CrMn2Ga intermetallic (No. 123), (110) facet, film thickness 6.0 Å
functional: r2SCAN meta-GGA
remark: doubtful
surface energy: 1.95 J/m2